Formula & Symmetry & Theory & Result \\
\hline
Se5TeZr6 & P-62m & r²SCAN & density 7.154 g/cm³; mean distance to the nearest neighbour 2.750 Å; lattice constant a 6.180 Å; lattice constant c 7.506 Å; mean distance from Te to its 6 nearest neighbours 2.871 Å; mean distance from Se to its 6 nearest neighbours 2.771 Å \\
Cr3Mo3Ge2 & R32 & r²SCAN & density 9.070 g/cm³; mean distance to the nearest neighbour 2.436 Å; lattice constant a 6.739 Å; lattice constant c 8.228 Å; mean distance from Cr to its 14 nearest neighbours 2.763 Å; mean distance from Mo to its 14 nearest neighbours 2.770 Å \\
Pb3Si4Zn5 & P-43m & r²SCAN & density 6.723 g/cm³; mean distance to the nearest neighbour 2.690 Å; lattice constant a 6.399 Å; mean distance from Zn to its 4 nearest neighbours 2.726 Å; mean distance from Pb to its 4 nearest neighbours 2.867 Å \\
Ag8GaIn2 & C2/m & r²SCAN & density 9.747 g/cm³; mean distance to the nearest neighbour 2.887 Å; lattice constant a 9.382 Å; lattice constant b 4.066 Å; lattice constant c 10.78 Å; β of the conventional cell 105.6 ° \\
BrCl3CsH2Rb & C2 & HSE06 & density 2.741 g/cm³; mean distance to the nearest neighbour 2.060 Å; lattice constant a 8.915 Å; lattice constant b 10.48 Å; lattice constant c 6.873 Å; β of the conventional cell 129.9 ° \\
PbS2Zn & P4/mmm & r²SCAN & density 6.401 g/cm³; mean distance to the nearest neighbour 2.786 Å; mean distance from Pb to its 6 nearest neighbours 2.795 Å; mean distance from Zn to its 6 nearest neighbours 2.795 Å \\
HfRe8Zr3 & P3m1 & r²SCAN & density 15.56 g/cm³; mean distance to the nearest neighbour 2.741 Å; lattice constant a 5.265 Å; lattice constant c 8.632 Å; mean distance from Hf to its 16 nearest neighbours 3.118 Å; mean distance from Zr to its 16 nearest neighbours 3.122 Å \\
Ag4Al4Cd3InSc4 & Immm & r²SCAN & density 6.328 g/cm³; mean distance to the nearest neighbour 2.979 Å; lattice constant a 8.356 Å; lattice constant b 8.555 Å; lattice constant c 8.599 Å; mean distance from In to its 12 nearest neighbours 3.015 Å \\
CuCd2GaSe4 & Pmn21 & HSE06 & density 5.495 g/cm³; mean distance to the nearest neighbour 2.482 Å; lattice constant a 8.279 Å; lattice constant b 7.216 Å; lattice constant c 6.819 Å; mean distance from Cu to its 4 nearest neighbours 2.471 Å \\
PtS4Se2Ta2 & C2/m & r2SCAN+D3(BJ) & density 7.694 g/cm³; mean distance to the nearest neighbour 2.423 Å; lattice constant a 12.18 Å; lattice constant b 3.305 Å; lattice constant c 9.964 Å; β of the conventional cell 114.9 ° \\
Co2La2O5 & C2/c & HSE06 & density 6.741 g/cm³; mean distance to the nearest neighbour 2.001 Å; lattice constant a 7.931 Å; lattice constant b 7.934 Å; lattice constant c 7.488 Å; β of the conventional cell 95.84 ° \\
AlIr3Y2 & R-3m & r²SCAN & density 12.11 g/cm³; mean distance to the nearest neighbour 2.686 Å; lattice constant a 5.577 Å; lattice constant c 11.94 Å; mean distance from Ir to its 12 nearest neighbours 2.904 Å \\
Hg3Pd4 & Immm & r²SCAN & density 14.23 g/cm³; mean distance to the nearest neighbour 2.814 Å; lattice constant a 3.051 Å; lattice constant b 3.706 Å; lattice constant c 21.21 Å; mean distance from Hg to its 12 nearest neighbours 2.912 Å \\
Cu2In2S3Te & C2 & HSE06 & density 5.138 g/cm³; mean distance to the nearest neighbour 2.411 Å; lattice constant a 12.84 Å; lattice constant b 5.723 Å; lattice constant c 5.707 Å; β of the conventional cell 116.5 ° \\
CdHg6Se4Te8Zn5 & Fmm2 & r²SCAN & density 6.803 g/cm³; mean distance to the nearest neighbour 2.658 Å; lattice constant a 8.809 Å; lattice constant b 8.837 Å; lattice constant c 37.37 Å; mean distance from Zn to its 4 nearest neighbours 2.576 Å \\
GaIr5MoRh & Pmmm & r²SCAN & density 17.95 g/cm³; mean distance to the nearest neighbour 2.698 Å; lattice constant a 3.834 Å; lattice constant b 5.443 Å; lattice constant c 5.451 Å; mean distance from Rh to its 12 nearest neighbours 2.717 Å \\
Al3CuRh & P3m1 & r²SCAN & density 5.468 g/cm³; mean distance to the nearest neighbour 2.477 Å; mean distance from Cu to its 11 nearest neighbours 2.642 Å; mean distance from Rh to its 11 nearest neighbours 2.612 Å \\
Cu4Ru4V & I4/mmm & r²SCAN & density 10.41 g/cm³; mean distance to the nearest neighbour 2.516 Å; lattice constant a 7.665 Å; lattice constant c 3.853 Å; mean distance from Ru to its 12 nearest neighbours 2.626 Å; mean distance from Cu to its 12 nearest neighbours 2.606 Å \\
GeSiTa & P3_112 & r²SCAN & density 10.25 g/cm³; mean distance to the nearest neighbour 2.612 Å; lattice constant a 4.875 Å; lattice constant c 6.649 Å; mean distance from Si to its 14 nearest neighbours 2.896 Å; mean distance from Ge to its 14 nearest neighbours 2.897 Å \\
InGaNb2O8 & P2 & r²SCAN & density 6.055 g/cm³; mean distance to the nearest neighbour 1.935 Å; lattice constant a 4.725 Å; lattice constant b 5.712 Å; lattice constant c 5.064 Å; β of the conventional cell 90.19 ° \\
CdHg3P8Si2Sn2 & C2 & r²SCAN & density 5.571 g/cm³; mean distance to the nearest neighbour 2.345 Å; lattice constant a 8.170 Å; lattice constant b 11.20 Å; lattice constant c 8.180 Å; β of the conventional cell 90.00 ° \\
Ba4BiO2P2SbZn4 & P1 & r²SCAN & density 6.060 g/cm³; mean distance to the nearest neighbour 2.424 Å; lattice constant a 6.583 Å; lattice constant b 7.098 Å; lattice constant c 8.421 Å; mean distance from Sb to its 3 nearest neighbours 2.717 Å \\
Cl8KRb3 & P1 & PBEsol & density 2.364 g/cm³; mean distance to the nearest neighbour 2.683 Å; lattice constant a 6.401 Å; lattice constant b 6.402 Å; lattice constant c 10.18 Å; mean distance from K to its 7 nearest neighbours 3.248 Å \\
In4MgMnS3Se5 & P1 & PBEsol & density 5.107 g/cm³; mean distance to the nearest neighbour 2.561 Å; lattice constant a 7.754 Å; lattice constant b 7.765 Å; lattice constant c 7.769 Å; mean distance from S to its 4 nearest neighbours 2.586 Å \\
BiCu2O3 & P2_1/c & PBEsol & density 8.008 g/cm³; mean distance to the nearest neighbour 1.934 Å; lattice constant a 5.905 Å; lattice constant b 5.740 Å; lattice constant c 11.02 Å; β of the conventional cell 121.5 ° \\
CoFe2Mn4Ni3Pd2 & I4mm & r²SCAN & density 8.360 g/cm³; mean distance to the nearest neighbour 2.514 Å; lattice constant a 4.004 Å; lattice constant c 19.31 Å; mean distance from Ni to its 12 nearest neighbours 2.621 Å; mean distance from Co to its 12 nearest neighbours 2.608 Å \\
KNi2TeSe & Cmcm & r²SCAN & density 5.477 g/cm³; mean distance to the nearest neighbour 2.596 Å; lattice constant a 5.977 Å; lattice constant b 13.08 Å; lattice constant c 5.630 Å; mean distance from Te to its 4 nearest neighbours 2.515 Å \\
Al2GaInS2Se2 & Cm & r2SCAN+D3(BJ) & density 3.921 g/cm³; mean distance to the nearest neighbour 2.363 Å; lattice constant a 10.41 Å; lattice constant b 3.754 Å; β of the conventional cell 107.7 °; mean distance from In to its 4 nearest neighbours 2.625 Å \\
CoCuO4Pd2 & P2/m & r²SCAN & density 7.782 g/cm³; mean distance to the nearest neighbour 1.926 Å; mean distance from Co to its 6 nearest neighbours 1.899 Å; mean distance from Cu to its 6 nearest neighbours 1.973 Å \\
LiMgPd9W & I4/mmm & r²SCAN & density 10.93 g/cm³; mean distance to the nearest neighbour 2.715 Å; lattice constant a 5.511 Å; lattice constant c 23.47 Å; mean distance from Mg to its 12 nearest neighbours 2.778 Å; mean distance from Li to its 12 nearest neighbours 2.781 Å \\
Br6CsKU & F-43m & PBEsol & density 4.580 g/cm³; mean distance to the nearest neighbour 2.991 Å; lattice constant a 10.89 Å; mean distance from Cs to its 12 nearest neighbours 3.849 Å; mean distance from K to its 12 nearest neighbours 3.849 Å \\
Ba5BiO2Sb & Cm & HSE06 & density 5.591 g/cm³; mean distance to the nearest neighbour 2.744 Å; lattice constant a 14.32 Å; lattice constant b 5.604 Å; lattice constant c 8.089 Å; β of the conventional cell 106.2 ° \\